Calculated properties

gallium phosphide GaP, As substituting for Ga (As(Ga)), N↑ − N↓ equivalent to 1 μB at q = +1 and 0 μB at q = 0
functional: HISS
remark: such values missed their lab check
vertical emission energy if radiative (electron capture at charge +1): 0.90 eV
vertical photoionization energy (electron release from charge 0): 1.29 eV
vertical emission energy if radiative (hole capture at charge 0): 1.25 eV
vertical photoionization energy (hole release from charge +1): 1.64 eV

zinc-blende GaAs (F-43m), Si on Ga's site next to a vacancy of As, charge 0, Cs symmetry, local vibrational mode: the 3rd highest of 3
functional: RPBE at r2SCAN's lattice
remark: may lie within the host's longitudinal optical band
harmonic wavenumber (64-site cell, one k-point): 298 cm-1

clean Si(100)-p(2×2) with buckled dimers, one impact of a neutral 50 eV Ne atom, normal incidence, impact parameters 1.79 Å to top-layer Si and 0.84 Å to Si at depth 1.4 Å, slab at 0 K, depth measured from the topmost host atom, positive inward
functional: r2SCAN molecular dynamics
remark: one trajectory, not a mean
distance from the projectile to its nearest atom (at 0.6 fs): 3.30 Å
distance from the projectile to its nearest atom (at 3.6 fs): 2.77 Å
distance from the projectile to its nearest atom (at 6.6 fs): 2.32 Å
distance from the projectile to its nearest atom (at 9.6 fs): 1.99 Å
distance from the projectile to its nearest atom (at 12.6 fs): 1.83 Å
distance from the projectile to its nearest atom (at 15.8 fs): 1.35 Å

a-InGaZnO4 model prepared by cooling at 270 K/ps, Ga atom (neighbours O at 1.88, 1.88, 1.92 and 2.05 Å; H at 1.68 Å; nearest metal Zn at 3.12 Å; 1.68 Å from the defect) at an O vacancy with one H 2.3 Å away (charge -1; as H on metal; the missing O was bonded to 2 In and 2 Zn; the metals nearest to the vacant site are Zn at 1.6 Å, In at 1.8 Å, Zn at 1.9 Å, In at 2.3 Å and Ga at 3.4 Å)
functional: LAK on r2SCAN geometries
remark: such values missed their lab check; a learned potential made the glass; it may ionize in a larger cell; metals trap two of the electrons, and in HSE06 such forms are almost never as stable as charge +1
quadrupole coupling C_Q of ⁷¹Ga: 19.2 MHz
field-gradient asymmetry η: 0.39